DFT results

| compound | symmetry | functional | result |
|---|---|---|---|
| scandium indium telluride ScInTe₃ | Cmc2₁ | DFT (r2SCAN) | n (E ∥ a) 3.184; refractive index for light polarized along the b axis 2.746; refractive index for light polarized along the c axis 3.364 |
| strontium titanium oxide SrTi₄O₈ | P-1 | r2SCAN+U and HSE06 | wavenumber ν̃ of the most intense IR line 310 1/cm; integrated intensity of the strongest infrared absorption band 2826 km/mol; total infrared intensity 14026 km/mol; highest infrared-active longitudinal optical mode frequency 765 1/cm |